Simulation summary

γ-InSe [R3m], -1.2% biaxial strain in the (0001) plane by PET-OMat-S+D3(BJ) (machine-learned potential) => average volume per atom 28.9 Å³/atom